Calculated properties

compound  symmetry  method  E$_{f}$ [eV/atom]
Ag4 Ba1 Se2 Te1  Cmcm, orthorhombic  r2SCAN+rVV10  -0.7
Ba2 Sr48 Zn21  P2/m, monoclinic  DFT (r2SCAN)  -0.1